Simulation summary

A vacancy of Si in HfSiO4 in I41/amd (charge -2, spin 1, about C2 symmetry, nucleus: Hf with 8 O at 1.98 to 2.42 Å, 2.13 Å from the atom with the most spin, mean of 2 alike) was studied in DD-PBE0 on HSE06 geometries (remark: this charge is never the stable one), where its spin-up minus spin-down electron count in the atom's Voronoi cell equals -0.006 electrons.
A Ga-on-As antisite defect (GaAs) in gallium(III) arsenide (charge +1, spin 3/2, about Td symmetry, nucleus: Ga with 4 As at 2.45 to 2.47 Å, 6.21 Å from the atom with the most spin, mean of 12 alike) was studied in hybrid DFT (HSE06) (remark: the ground state is unsure), where its spin-up minus spin-down electron count in the atom's Voronoi cell equals 0.019 electrons, its s contribution to the site's PAW-sphere spin magnetisation equals 0.002 electrons, its PAW-sphere p spin population of the atom equals 0.014 electrons and its d-orbital spin population in the atom's PAW sphere equals 0.004 electrons.
Interstitial Sc in diamond cubic Si in Fd-3m (charge +1, spin 1, about C3v symmetry, nucleus: Si with 4 Si at 2.31 to 2.44 Å and 1 Sc at 2.55 Å, 2.55 Å from the atom with the most spin) was studied in r2SCAN on HSE06 geometries (remark: the ground state is unsure), where its spin-up minus spin-down electron count in the atom's Voronoi cell equals 0.049 electrons.
Al replacing Si next to As replacing Si (AlSi–AsSi) in alpha-quartz silicon dioxide in P3$_2$21 (charge -1, spin 1/2, about C1 symmetry, nucleus: Si with 4 O at 1.61 to 1.62 Å, 3.12 Å from the atom with the most spin) was studied in DD-PBE0 on HSE06 geometries (remark: this charge is never the stable one), where its spin-up minus spin-down electron count in the atom's Voronoi cell equals 0.003 electrons.
Within DD-PBE0 on HSE06 geometries, Y replacing Si (YSi) in beta-silicon nitride (charge -2, spin 1/2, about Cs symmetry, nucleus: Si with 4 N at 1.71 to 1.74 Å, 4.63 Å from the atom with the most spin) (remark: this charge is never the stable one) is found to have a spin-up minus spin-down electron count in the atom's Voronoi cell of 0.027 electrons.
Within r2SCAN on HSE06 geometries, Cu replacing Hf (CuHf) in HZO in Pc (polar orthorhombic phase, Hf and Zr in alternate (001) planes, charge -1, spin 1, about C1 symmetry, nucleus: Zr with 7 O at 2.04 to 2.28 Å, 3.5 Å from the atom with the most spin) is found to have a spin-up minus spin-down electron count in the atom's Voronoi cell of 0.004 electrons.
B replacing C (BC) in 4H-silicon carbide in P6$_3$mc (4H polytype, charge 0, spin 1/2, on the quasi-cubic site of C, about C1 symmetry, nucleus: C with 4 Si at 1.89 to 1.91 Å, 3.06 Å from the atom with the most spin, mean of 2 alike) was studied in r2SCAN on HSE06 geometries, where its spin-up minus spin-down electron count in the atom's Voronoi cell equals 0.096 electrons.
Within r2SCAN on HSE06 geometries, Cu replacing Si (CuSi) in sinoite (disilicon dinitride oxide) (charge -1, spin 1, about C1 symmetry, nucleus: Si with 1 O at 1.63 Å and 3 N at 1.69 to 1.74 Å, 3.14 Å from the atom with the most spin) is found to have a spin-up minus spin-down electron count in the atom's Voronoi cell of 0.004 electrons.
Within hybrid DFT (HSE06), an oxygen–zirconium divacancy (VO–VZr) in baddeleyite (zirconium dioxide) (charge -3, spin 1/2, on the O site with 3 Zr at a mean 2.09 Å, about C1 symmetry, nucleus: Zr with 6 O at 2.05 to 2.27 Å, 3.43 Å from the atom with the most spin) is found to have a spin-up minus spin-down electron count in the atom's Voronoi cell of 0.286 electrons, a s contribution to the site's PAW-sphere spin magnetisation of 0.026 electrons, a PAW-sphere p spin population of the atom of 0.006 electrons, a d-orbital spin population in the atom's PAW sphere of 0.129 electrons and a N$_f$↑ − N$_f$↓ in the atom's PAW sphere of 0.001 electrons.
Within hybrid DFT (HSE06), C replacing O next to an O vacancy (CO–VO) in o-hafnia in Pca2$_1$ (charge -1, spin 1/2, on the O site with 3 Hf at a mean 2.10 Å and the O site with 4 Hf at a mean 2.18 Å, about C1 symmetry, nucleus: Hf with 6 O at 2.09 to 2.29 Å and 1 C at 2.13 Å, 6.33 Å from the atom with the most spin) (remark: this charge is never the stable one; the electron may be partly the host's own) is found to have a spin-up minus spin-down electron count in the atom's Voronoi cell of 0.019 electrons, a s contribution to the site's PAW-sphere spin magnetisation of 0.001 electrons, a PAW-sphere p spin population of the atom of 0.001 electrons and a d-orbital spin population in the atom's PAW sphere of 0.016 electrons.
Ti at a substitutional site (TiC) in diamond (carbon) (charge -1, spin 1/2, about D2d symmetry, nucleus: Ti with 12 C at 1.85 to 2.58 Å, part of the defect and with the most spin) was studied in DD-PBE0 on HSE06 geometries, where its spin-up minus spin-down electron count in the atom's Voronoi cell equals 0.708 electrons.
A F interstitial ($\mathrm{F_{i}}$) in zinc-blende SiGe in F$\bar{4}$3m (an ordered alloy, charge 0, spin 1/2, about Cs symmetry, nucleus: Si with 4 Ge at 2.40 to 2.41 Å, 5.99 Å from the atom with the most spin, mean of 6 alike) was studied in hybrid DFT (HSE06) (remark: this charge is never the stable one), where its spin-up minus spin-down electron count in the atom's Voronoi cell equals 0.008 electrons, its s contribution to the site's PAW-sphere spin magnetisation equals 0.001 electrons and its PAW-sphere p spin population of the atom equals 0.001 electrons.
A H interstitial next to an O interstitial ($\mathrm{H_{i}}$–$\mathrm{O_{i}}$) in hexagonal lanthana in P$\bar{3}$m1 (charge 0, spin 1/2, about Cs symmetry, nucleus: La with 7 O at 2.30 to 3.00 Å and 1 H at 2.70 Å, 2.54 Å from the atom with the most spin, mean of 2 alike) was studied in PBEsol on HSE06 geometries (remark: this charge is never the stable one), where its spin-up minus spin-down electron count in the atom's Voronoi cell equals -0.006 electrons.
Mg replacing Sn (MgSn) in rutile stannic oxide in P4$_2$/mnm (charge 0, spin 1, about C2v symmetry, nucleus: Sn with 6 O at 2.03 to 2.08 Å, 3.58 Å from the atom with the most spin, mean of 4 alike) was studied in PBEsol on HSE06 geometries (remark: not a gapped ground state in this method), where its spin-up minus spin-down electron count in the atom's Voronoi cell equals -0.001 electrons.
Interstitial H in cubic Y2O3 in Ia-3 (charge 0, spin 1/2, about C3 symmetry, nucleus: Y with 6 O at 2.26 to 2.33 Å and 1 H at 2.44 Å, 2.44 Å from the atom with the most spin, mean of 4 alike) was studied in r2SCAN on HSE06 geometries (remark: this charge is never the stable one), where its spin-up minus spin-down electron count in the atom's Voronoi cell equals -0.003 electrons.
Li replacing Zn (LiZn) in IGZO in P2/m (Ga and Zn ordered in rows, charge 0, spin 1/2, about C1 symmetry, nucleus: Ga with 5 O at 1.87 to 2.12 Å, 1.91 Å from the atom with the most spin) was studied in r2SCAN on HSE06 geometries, where its spin-up minus spin-down electron count in the atom's Voronoi cell equals -0.011 electrons.